Formula  Symmetry  Case  Theory  Remark  Result
Te₃SeO₈  P-1, triclinic  Ni dopant on a Te site  r²SCAN+rVV10, against HSE06's band edges  -  min(E_T − E_V, E_C − E_T) for the deepest defect level 1.25 eV
CdZnTe2  I-42d  As on Te's site  a hydrogen-like model (on r²SCAN+rVV10's band mass)  a hydrogen-like estimate  min(E_T − E_V, E_C − E_T) for the deepest defect level 0.05 eV; ionisation energy of the As acceptor (E_A − E_VBM) 0.05 eV
Cd₂SnSiAs₄  I-4, tetragonal  Ge dopant on an As site  r²SCAN+rVV10, against HSE06's band edges  -  min(E_T − E_V, E_C − E_T) for the deepest defect level 0.42 eV; acceptor ionization energy 0.42 eV; defect capture barrier E_b (classical) 0.21 eV; acceptor-related photoluminescence band maximum ħω_max 0.35 eV
Mg₂SnGeN₄  Pmn2₁, orthorhombic  interstitial Cu atom  r²SCAN, against HSE06's band edges  -  min(E_T − E_V, E_C − E_T) for the deepest defect level 0.21 eV
triclinic BiNbO₄  -  interstitial Mg atom  r²SCAN, against HSE06's band edges  -  min(E_T − E_V, E_C − E_T) for the deepest defect level 0.54 eV
BiSbTe₃  R3m, rhombohedral  interstitial H atom  r²SCAN+rVV10, against HSE06's band edges  -  min(E_T − E_V, E_C − E_T) for the deepest defect level 0.08 eV; donor depth below E_c 0.08 eV; acceptor ionization energy 0.56 eV; defect formation energy of interstitial hydrogen in the +1 charge state for E_F at the top of the valence band 1.25 eV
Sn₃GeO₈  Immm, orthorhombic  interstitial As atom  r²SCAN, against HSE06's band edges  -  min(E_T − E_V, E_C − E_T) for the deepest defect level 0.94 eV
InS  I4/mmm, tetragonal  interstitial As atom  r²SCAN, against HSE06's band edges  -  min(E_T − E_V, E_C − E_T) for the deepest defect level 0.25 eV
alacranite (As8S9)  P2/c  interstitial H  r²SCAN+rVV10, against HSE06's band edges  -  min(E_T − E_V, E_C − E_T) for the deepest defect level 0.96 eV; donor depth below E_c 0.96 eV; acceptor ionization energy 1.44 eV; defect formation energy of interstitial hydrogen in the +1 charge state for E_F at the top of the valence band 0.20 eV
diamond cubic Si  Fd-3m  B on Si's site  a hydrogen-like model (on r²SCAN's band mass)  a hydrogen-like estimate  min(E_T − E_V, E_C − E_T) for the deepest defect level 0.05 eV; ionisation energy of the B acceptor (E_A − E_VBM) 0.05 eV
inverse perovskite Ba₃SiO  -  N dopant on an O site  a hydrogen-like model (on r²SCAN+rVV10's band mass)  a hydrogen-like estimate  min(E_T − E_V, E_C − E_T) for the deepest defect level 0.01 eV; ionisation energy of the N acceptor (E_A − E_VBM) 0.01 eV
K₂Pb₃I₈  C2/m, monoclinic  Tl dopant on a Pb site  r²SCAN+rVV10, against HSE06's band edges  -  min(E_T − E_V, E_C − E_T) for the deepest defect level 1.25 eV; depth of the impurity acceptor level above the top of the valence band 1.25 eV